DFT-r2SCAN predicts that PtAu2Zn (space group P4mm) has a formation enthalpy of -0.24 eV atom⁻¹.
DFT-HSE06 predicts that ordered Sn₀.₇₅Ge₀.₂₅O₂ (space group No. 47) has a computed direct band gap of 2.782 eV.
SCAN predicts that Ca2Ir (space group Fm-3m) has a N(E) within ~0.2 eV of EF of 0.800 states/eV per atom and a Fermi velocity averaged over the Fermi surface of 3.891 10⁵ m/s.
DFT-r2SCAN predicts that NaCaLaF₆ (space group No. 143) has a lattice parameter a of 6.056 Å, a c of 3.758 Å, a theoretical density of 4.396 g/cm³ and an average nearest-neighbour interatomic distance of 2.336 Å.
DFT-PBEsol gives CaHfIrAl (space group No. 216) a mean atomic volume of 17.6 Å³/atom.
DFT-PBEsol predicts that ordered Sr₀.₇₅Ca₀.₂₅Se₂ (space group No. 3) (+0.8% [001] uniaxial strain) has a mean atomic volume of 27.2 Å³/atom.
HISS gives Ni₂AgSn (space group No. 63) a computed Eg of 0.00 eV.
DFT-HSE06 gives ordered Ta₀.₅Nb₁.₅Au (space group No. 38) a N(E) within ~0.2 eV of EF of 0.478 states/eV per atom.
DFT-PBEsol predicts that SmIr2Ge2 (space group I4/mmm) has a N(E) within ~0.2 eV of EF of 1.850 states/eV per atom, a degree of spin polarisation around EF of 80.99 % and a largest single-site spin moment (m_max) of 5.568 μB.
r2SCAN+rVV10 predicts that CaMg₅As₄ (space group No. 164) ((10-10)-plane biaxial strain: -3%) has an E_strain of 14.09 meV atom⁻¹ and an average of the two in-plane principal stresses (tension taken as positive) of -3.551 GPa.
r2SCAN+D3(BJ) gives CsRbBr₂F₂ (space group No. 107) a mh* (harmonic average over directions) of 2.423 m_e.
DFT-PBEsol predicts that Sr4As2ClBr (space group P2/m) (+1% biaxial strain in the (100) plane) has an E_strain of 1.246 meV atom⁻¹ and an average of the two in-plane principal stresses (tension taken as positive) of 0.636 GPa.